{"formula": "CdI2", "case": "sheet, two layers, turned 180°, I over a deeper I", "xc": "LDA", "E_vac − E_VBM [eV]": 6.31}
{"formula": "monoclinic W3Mo", "sg": "P2/m, #10", "xc": "PBEsol", "ρ [g/cm3]": 17.23, "mean nearest-neighbor separation [Å]": 2.722, "c lattice constant [Å]": 5.217, "∠(a, c) of the conventional cell [degrees]": 100.1, "mean bond length at the Mo site for 8-fold coordination [Å]": 2.726}
{"formula": "trigonal Zn2TeSe", "sg": "P3m1, #156", "xc": "r²SCAN+D3(BJ)", "harmonic average of the effective mass of holes over crystal directions [m_0]": 0.279}
{"formula": "niobium disulphide (NbS2)", "case": "2D sheet, parallel-stacked bilayer, S on top of S", "xc": "PBE+D3(BJ)", "work function φ [eV]": 6.08}
{"formula": "InGaO2", "case": "sheet, two layers, turned 180°, O over O", "xc": "PBE+D3(BJ)", "remark": "doubtful", "E_vac − E_VBM [eV]": 7.35}
{"formula": "ZrWSn2Se4S4", "sg": "P2", "case": "2 + 2 superlattice", "xc": "PET-OMat-S (machine-learned potential)", "V/N [Å³/atom]": 26.0}
{"formula": "tetragonal CoCu", "sg": "P4/mmm, #123", "case": "periodic 3/3 multilayer", "xc": "PBEsol", "DOS within ~0.4 eV of EF [states/eV per atom]": 0.868, "spin polarization near the Fermi level [%]": -62.90, "highest spin moment of any atom [μB]": 1.732}
{"formula": "monoclinic PdNiTe2Se2", "sg": "P2/m, #10", "case": "periodic 1/1 multilayer", "xc": "PBE", "V/N [Å³/atom]": 22.7}
{"formula": "rhombohedral BiRuO3", "sg": "R3c, #161", "xc": "SevenNet-0 (machine-learned potential)", "remark": "doubtful: it relaxed to a cell whose proportions differ from the given one's by over 8%", "isotropic shear modulus μ (Hill approximation) [GPa]": 26.53, "Hill-averaged Young's modulus [GPa]": 73.93, "C11 [GPa]": 179.2, "C12 [GPa]": 134.5, "C13 [GPa]": 94.48, "C33 [GPa]": 110.4}
{"formula": "tetragonal AgYTe2", "sg": "I-42d, #122", "xc": "PET-OMat-S (machine-learned potential)", "isotropic shear modulus μ (Hill approximation) [GPa]": 4.45, "Hill-averaged Young's modulus [GPa]": 12.79, "C11 [GPa]": 36.54, "C12 [GPa]": 30.04, "C13 [GPa]": 32.55, "C33 [GPa]": 41.94}
{"formula": "InGaSeTe", "case": "2D sheet, 2L, θ = 0°, Se-over-hollow registry", "xc": "r²SCAN+rVV10", "remark": "doubtful", "E_vac − E_VBM [eV]": 4.97}
{"formula": "tantalum(IV) sulfide (TaS2)", "case": "2D sheet, 2L, θ = 0°, S-over-hollow registry", "xc": "LDA (VWN)", "DOS within ~0.2 eV of EF [states/eV per atom]": 0.744}
{"formula": "orthorhombic KLaHfTiO6", "sg": "Pmm2, #25", "case": "periodic 2/2 multilayer", "xc": "PBEsol", "electron effective mass m* [m_0]": 1.05}
{"formula": "MoN", "sg": "P63/mmc", "xc": "vdW-DF", "DOS within ~0.4 eV of EF [states/eV per atom]": 0.394}
{"formula": "hexagonal TiMoSe2S2", "sg": "P-6m2, #187", "case": "periodic 2/2 multilayer", "xc": "rev-vdW-DF2", "formation energy per atom [eV atom⁻¹]": -1.01}
{"formula": "GeSiO4", "sg": "P21", "xc": "r2SCAN", "computed E_gap [eV]": 4.80}